The complex formed by a titanium atom occupying a magnesium lattice site and a magnesium monovacancy in MgO (charge +2, spin 1, approx. C2v) was studied in DD-PBE0 on HSE06 geometries (remark: HSE06, which gave the structure, may spread the hole too far), where its total spin population on the Mg atoms equals -0.03 electrons, its total spin population on the O atoms equals 2.03 electrons and its total spin population on the Ti atoms equals 0.00 electrons.